Simulation summary

| formula | symmetry | case | theory | remark | overall energy of reaction per atom etched [eV] |
|---|---|---|---|---|---|
| fluorinated α-Al2O3(0001), with 10.2 F per nm² | - | reaction Al* + 3 F* + pyridine(g) → Al vacancy + AlF3(py)(g) (py = pyridine) at a top Al atom (originally bonded to 3 F and 3 O), in a rebuilt form of the surface, 1.37 nm² cell | r2SCAN+rVV10 | not checked against measurements; the starting site has a lower form; the surface has many rebuilt forms, and lower ones may exist | 2.72 |
| AlF3 (bulk) | R-3c | etch reaction AlF3(s) + 2 H2(g) → AlH2F(g) + 2 HF(g) | ωB97M-V//r2SCAN+rVV10 | only r2SCAN+rVV10 has a lab check's verdict | 6.51 |